Formula  Method  Remark  Defect segregation energy, E_seg, from the Al3Sc bulk to the boundary (negative for attraction) [eV]
diffusion of the interstitial O along the Σ11 (113)[1-10] symmetric tilt grain boundary in L12 Al3Sc  DFT-PBEsol  not checked against measurements  -1.06